{"compound": "monoclinic SiB₁₂C₂(010) surface", "space_group": "Cm", "method": "r2SCAN", "ionisation energy [eV]": 5.10}
{"compound": "SrCaPd", "space_group": "Pnma", "system": "(102) surface", "method": "r2SCAN", "surface formation energy [J/m²]": 0.56}